Q: What does r2SCAN meta-GGA give for the 13 O atoms (those within 4 Å of the defect) at an O vacancy holding one H (charge +1; as H on metal; the missing O was bonded to 1 In, 1 Ga and 1 Zn; nearest metals Ga at 1.7 Å, In at 2.0 Å, Zn at 3.2 Å, Ga at 3.2 Å and In at 3.7 Å) in amorphous In-Ga-Zn-O (In:Ga:Zn = 3:2:1) (remark: not checked against measurements; a learned potential made the glass; includes a lasting rearrangement of the glass; without the cell's charged background, about 0.2 eV higher per unit of positive charge)?
A: The mean O 1s ΔBE (initial state, same atoms, defective minus defect-free) is 0.07 eV.

Task: estimate the r2SCAN meta-GGA result for the 13 O atoms (those within 4 Å of the defect) at an O vacancy (charge +2; the missing O was bonded to 1 In, 1 Ga and 1 Zn; nearest metals Zn at 1.7 Å, Ga at 1.9 Å, In at 2.3 Å, Ga at 3.5 Å and Ga at 3.8 Å) in amorphous In-Ga-Zn oxide (In:Ga:Zn = 2:3:1) (remark: not checked against measurements; a learned potential made the glass; without the cell's charged background, about 0.2 eV higher per unit of positive charge).
Answer: mean O 1s ΔBE (initial state, same atoms, defective minus defect-free) 0.34 eV

Q: What does r2SCAN meta-GGA give for the 16 O atoms (those within 4 Å of the defect) at an O vacancy with one H 2.5 Å away (charge -1; as H on metal; the missing O was bonded to 1 In and 3 Zn; the metals nearest to the vacant site are In at 1.6 Å, Zn at 1.8 Å, Zn at 1.8 Å, Zn at 2.1 Å and In at 3.4 Å) in amorphous indium zinc oxide with an atomic In:Zn ratio of 1:2 (remark: not checked against measurements; a learned potential made the glass; it may ionize in a larger cell; metals trap two of the electrons, and in HSE06 such forms are almost never as stable as charge +1; without the cell's charged background, about 0.2 eV higher per unit of positive charge)?
A: The mean O 1s ΔBE (initial state, same atoms, defective minus defect-free) is -0.10 eV.

Q: What does r2SCAN meta-GGA give for the 15 O atoms (those within 4 Å of the defect) at an O vacancy holding one H (charge -1; as H on metal; the missing O was bonded to 3 In; nearest metals In at 1.9 Å, In at 2.0 Å, In at 2.7 Å, Zn at 3.0 Å and Zn at 3.1 Å) in amorphous indium zinc oxide with an atomic In:Zn ratio of 2:1 (remark: not checked against measurements; a learned potential made the glass; it may ionize in a larger cell; metals trap two of the electrons, and in HSE06 such forms are almost never as stable as charge +1; without the cell's charged background, about 0.2 eV higher per unit of positive charge)?
A: The mean O 1s ΔBE (initial state, same atoms, defective minus defect-free) is 0.01 eV.